DFT results

When L12 Ni3Sn (Pm-3m) is calculated with BLYP, the near-Fermi-level density of states (DOS, window half-width ≈ 0.4 eV) is 0.836 states/eV per atom.